When the reaction Mo(PF₃)₃* → Mo(PF₃)₂* + PF₃* on Mo/Si-terminated tetragonal MoSi₂(110) is calculated with rev-vdW-DF2 (remark: this method missed its lab check; a ligand is bound by another atom than usual; no saddle, and the path may rise further; the top lies below the separated reactants or products), the energy of the highest point on the proposed path relative to the adsorbed reactant is 0.11 eV. We ran r2SCAN+rVV10//rev-vdW-DF2 on the reaction Al(CH₃O)(CH₃)₂* → Al(CH₃O)(CH₃)* + CH₃* on Al-terminated D0₂₃-ZrAl₃(110) (remark: the same calculation in rev-vdW-DF2 missed its lab check; no saddle, as the path falls straight to the products; the top lies below the separated reactants or products) and found that its energy of the highest point on the proposed path relative to the adsorbed reactant is -0.07 eV and its peak energy of the proposed reaction pathway with respect to the gaseous reactant is -2.23 eV. We ran r2SCAN+rVV10//rev-vdW-DF2 on the reaction O3* → O2* + O* on Ir(111) precovered with 2.9 PF3 per nm² (1.03 nm² cell) (remark: the same calculation in rev-vdW-DF2 missed its lab check on clean surfaces' barriers; a stray imaginary mode, so a lower structure may lie near; an adsorbed state may be short-lived; it may split as it lands; no saddle, as the path falls straight to the products) and found that its energy of the highest point on the proposed path relative to the adsorbed reactant is 0.01 eV. When the elementary step TaCl₅* → TaCl₄* + Cl* on Al₃Ta(110) (Al termination) with C₂H₅ pre-adsorbed at 5.0 per nm² (in-plane cell area 1.4 nm²) is calculated with r2SCAN+rVV10//rev-vdW-DF2 (remark: the same calculation in rev-vdW-DF2 missed its lab check on clean surfaces' barriers; the layer rearranges into a higher form than its reference, and a lower one may exist; no saddle was found on the path), the energy of the highest point on the proposed path relative to the adsorbed reactant is 0.76 eV and the peak energy of the proposed reaction pathway with respect to the gaseous reactant is 0.31 eV. We ran r2SCAN+rVV10//rev-vdW-DF2 on the loss of one F atom from adsorbed RuOF₄ to the Ru(0001) surface, leaving RuOF₃* and F*, at a C₂H₅ precoverage of 4.9 per nm² (in-plane cell area 1.02 nm²) (remark: the same calculation in rev-vdW-DF2 missed its lab check on clean surfaces' barriers; the layer has a lower arrangement that the search missed; the layer rearranges into a higher form than its reference, and a lower one may exist; the search may have missed a lower arrangement of the layer; the barrier may be far too high, as the top wasn't joined to the reactant; no saddle, as the path falls straight to the products) and found that its energy of the highest point on the proposed path relative to the adsorbed reactant is 0.58 eV. We ran rev-vdW-DF2 on the reaction SiHCl3* → SiCl3* + H* on Ni/Si-terminated NiSi(111) precovered with 7.8 Ni per nm² (1.16 nm² cell) (remark: this method missed its lab check on clean surfaces' barriers; an adsorbed state may be short-lived; it may split as it lands; no saddle, as the path falls straight to the products) and found that its energy of the highest point on the proposed path relative to the adsorbed reactant is 0.11 eV. We ran optB88-vdW//rev-vdW-DF2 on the reaction Co(cyclo[C(CHCH3)CHCHCHCH])(EtCp)* → Co(EtCp)* + cyclo[C(CHCH3)CHCHCHCH]* on Al/Co-terminated CoAl(110) (remark: the same calculation in rev-vdW-DF2 missed its lab check; no saddle, as the path falls straight to the products) and found that its energy of the highest point on the proposed path relative to the adsorbed reactant is 0.08 eV. We ran r2SCAN+rVV10//rev-vdW-DF2 on the reaction Mo(CH2CHCH2)Cp(CO)2* → MoCp(CO)2* + CH2CHCH2* on Mo(110) precovered with 9.1 NH per nm² (in-plane cell area 1.75 nm²) (remark: the same calculation in rev-vdW-DF2 missed its lab check on clean surfaces' barriers; the layer has a lower arrangement that the search missed; the layer rearranges into a higher form than its reference, and a lower one may exist; the barrier may be far too high, as the top wasn't joined to the reactant; no saddle, as the path falls straight to the products) and found that its energy of the highest point on the proposed path relative to the adsorbed reactant is 0.21 eV and its peak energy of the proposed reaction pathway with respect to the gaseous reactant is -3.37 eV. We ran rev-vdW-DF2 on cleavage of Si₂Cl₆* to 2 SiCl₃* on Si-terminated Mo₃Si(110) at 3.0 N(CH₃)₂ nm⁻² precoverage (in-plane cell area 1.35 nm²) (remark: this method missed its lab check on clean surfaces' barriers; the layer rearranges into a higher form than its reference, and a lower one may exist; no saddle was found on the path) and found that its energy of the highest point on the proposed path relative to the adsorbed reactant is 1.08 eV and its peak energy of the proposed reaction pathway with respect to the gaseous reactant is 0.63 eV. When the reaction SiH3CH3* → SiH2CH3* + H* on Si-terminated NbSi2(10-12) precovered with 9.1 Cl per nm² (1.53 nm² cell) is calculated with rev-vdW-DF2 (remark: this method missed its lab check on clean surfaces' barriers; the surface itself rearranges; an adsorbed state may be short-lived; the layer has a lower arrangement that the search missed; the layer rearranges into a higher form than its reference, and a lower one may exist; the search may have missed a lower arrangement of the layer; may include a further rebuilding of the surface; the barrier may be far too high, as the top wasn't joined to the reactant; getting through the layer probably has a higher barrier; no saddle, as the path falls straight to the products), the energy of the highest point on the proposed path relative to the adsorbed reactant is 0.44 eV. We ran rev-vdW-DF2 on surface decomposition of MoO₂I₂* to MoO₂I* + I* on the Si termination of Mo₅Si₃(110) (remark: this method missed its lab check; close to its periodic image, so may depend on the cell's size; it probably has a faster way to split; no saddle, as the path falls straight to the products) and found that its energy of the highest point on the proposed path relative to the adsorbed reactant is 0.20 eV and its peak energy of the proposed reaction pathway with respect to the gaseous reactant is -3.24 eV.